Calculated properties

optB88-vdW//r2SCAN+rVV10 gives the reaction C2F3O2* → C2F3O* + O* at a full inhibitor layer of CF3COOH (bound by CF3COOH → C2O2F3* + ½ H2; 6.3 per nm²) on clean Ru(0001) surface (supercell area of 1.57 nm²) (remark: r2SCAN+rVV10 missed its lab check on layers' densities and losses) an activation energy barrier of 1.33 eV.

ωB97M-V//r2SCAN+rVV10 gives tricarbonyl(trimethylenemethane)ruthenium adsorbed on a full inhibitor layer of (dimethylamino)trimethylsilane (bound by SiMe3(NMe2) + H* → SiC3H9* + C2H7N; 2.7 per nm²) on amorphous Al2O3 surface bearing 7.2 OH groups per nm² (supercell area of 1.11 nm²) (remark: not checked against measurements; one patch of a glass that a learned potential made; the slab has a lower form) a molecular E_ads, negative for exothermic adsorption of -0.71 eV.